DFT results

GGA-PBE predicts that rock-salt ytterbium monophosphide has a spin moment at the Yb site of 0.00 Bohr magnetons. In experiments on it, the ordered moment is 0.79 μB (for Yb).